First-principles data

We ran r²SCAN+rVV10 on the reaction pyridine → C5H4N* + H* (by C-H scission) on clean Mo(110) surface (1.12 nm² supercell) (remark: not checked against measurements) and found that its reaction energy with the products still adsorbed, referenced to the separated reactants is -3.29 eV.
We ran optB88-vdW//rev-vdW-DF2 on the reaction Ta(NH3)Cl2* → Ta(NH3)Cl* + Cl* on N-terminated ε-TaN(10-11) (remark: this method puts whole depositions too far uphill) and found that its reaction energy E<sub>rxn</sub>, non-interacting separate adsorbates is -0.37 eV.
We ran r²SCAN+rVV10//rev-vdW-DF2 on the reaction Al(acac)(CH3)* → Al(CH3)* + acac* on Rh(211) (acac: acetylacetonate) (remark: this method puts whole depositions too far uphill; the slab's lower magnetic state isn't used) and found that its reaction energy E<sub>rxn</sub>, non-interacting separate adsorbates is 0.56 eV.
We ran PBE0-D3(BJ) on r²SCAN+rVV10 geometries on the reaction Si-H + HF → Si-F + H2 of one molecule with one Si-H bond in amorphous Si<sub>36</sub>N<sub>22</sub>C<sub>28</sub>H<sub>54</sub> (SiCN:H, [H] = 39 at.%) (for a single site chosen for its low-energy transition state, bond length 1.49 Å, the Si under attack bound to 1 H, 2 N and 1 C and the departing H to 1 Si) (remark: the same calculation in r2SCAN+rVV10 missed its lab check on reaction energies; the glass is a bond-switching model) and found that its net reaction energy (zero at infinitely separated molecule and glass, byproduct evolved as free gas, exothermic negative) is -1.42 eV.